According to MS0, CdPb2I6 (C2/m) has a theoretical band gap of 2.3 eV.

At the PBE0 level, K2BeO2 (I4/mmm) shows a theoretical smallest direct gap of 4.950 eV.

At the r2SCAN meta-GGA level, L12 Fe$_3$Ge shows a net moment of 1.9 μB/atom. When it is measured, the saturation moment per atom is 1.65 μB (cubic).

According to r2SCAN meta-GGA, ScKO$_2$ (P6$_3$/mmc) has a static permittivity of 15.

At the r2SCAN+rVV10 level, Ir$_2$ZrCa (P4/mmm) (remark: doubtful: it includes the strain energy of another functional's geometry) shows an energy of formation of -0.7 eV/atom.

According to r2SCAN meta-GGA, TaVMg$_2$N$_4$ (P2/m) has an energy of formation of -1.3 eV/atom.

According to BEEF-vdW, Cu$_3$Al$_2$Mo$_3$ (P$\bar{4}$m2) has a volume of 14 Å³/atom.

At the PET-MAD-S 1.6 (machine-learned potential) level, Al$_2$InBSb$_4$ (Amm2) (remark: without LO-TO splitting) shows a top optical phonon of 467 cm-1.